First-principles data

Q: What does MS-B86bl give for Si substituting for N (6-fold site) in wurtsalt ZnZrN2 [P3m1] (1 in 18) (remark: doubtful: it includes the strain energy of another functional's geometry)?
A: The substitutional energy is 3.69 eV.

Task: estimate the r2SCAN meta-GGA result for a nickel atom occupying a cobalt lattice site (Ni_Co) in double perovskite CoPb2TeO6 [C2/m] (1 in 4).
Answer: substitutional energy 0.07 eV

Q: What does r2SCAN meta-GGA give for a hafnium atom occupying a lanthanum lattice site (Hf_La) in ordered LaZn2Ga0.5Al1.5 [C222] (1 in 6) (remark: doubtful)?
A: The substitutional energy is 2.31 eV.

Q: What does HSE06 hybrid DFT give for a rhenium atom occupying a molybdenum lattice site (Re_Mo) (site 1 of 2) in Mo3W4Ta [Pmmm] (1 in 12)?
A: The substitutional energy is -0.19 eV.

Q: What does PBEsol+D3(BJ) give for Ge substituting for Sb (site 3 of 3) in InAl5As3Sb3 [P3m1] (1 in 9) (remark: doubtful)?
A: The substitutional energy is 0.39 eV.

Q: What does HSE06 hybrid DFT give for a titanium atom occupying an indium lattice site (Ti_In) in rock-salt InP [Fm-3m] (1 in 16)?
A: The substitutional energy is -1.75 eV.

Q: What does r²SCAN+D3(BJ) give for a cadmium atom occupying a mercury lattice site (Cd_Hg) in HHgOF [P2_12_12_1] (1 in 8)?
A: The substitutional energy is -2.20 eV.

Q: What does PET-OMAD-S (machine-learned potential) give for an arsenic atom occupying a lead lattice site (As_Pb) (9-fold site) in Pb3Sr5F [Fmmm] (1 in 12)?
A: The substitutional energy is -1.20 eV.

Q: What does DFT (PBEsol) give for a bismuth atom occupying a tellurium lattice site (Bi_Te) in ScRbTe2 [R-3m] (1 in 14) (remark: doubtful: the k-mesh, or the interpolation on it, may be too coarse)?
A: The substitutional energy is 2.07 eV.

Task: estimate the SOGGA result for a phosphorus atom occupying a carbon lattice site (P_C) in SnSi3CGe3 [Pmm2] (1 in 4) (remark: doubtful: it includes the strain energy of another functional's geometry).
Answer: substitutional energy -1.88 eV

Q: What does SOGGA give for a gold atom occupying an iridium lattice site (Au_Ir) in PtCoIr [I4mm] (1 in 18) (remark: doubtful: it includes the strain energy of another functional's geometry)?
A: The substitutional energy is 0.57 eV.

Task: estimate the PET-OMat-S (machine-learned potential) result for a zirconium atom occupying a lanthanum lattice site (Zr_La) (next to 7 Ga) in Ga3RhLa4 [Pmm2] (1 in 16).
Answer: substitutional energy 0.58 eV